Simulation summary

Crystal	System	Method	Remark	Gallium-71 quadrupolar coupling C_Q [MHz]
amorphous In-Ga oxide (In:Ga = 1:5)	Ga atom (bonded to 4 O; 2.65 Å from the defect) at interstitial H (charge -1; as a hydroxyl; nearest metals Ga at 2.3 Å, Ga at 2.5 Å, Ga at 2.6 Å, Ga at 2.7 Å and Ga at 2.9 Å)	LAK on r²SCAN geometries	such values missed their lab check; a learned potential made the glass; metals trap two of the electrons, and in HSE06 such forms are almost never as stable as charge +1; includes a lasting rearrangement of the glass	16.9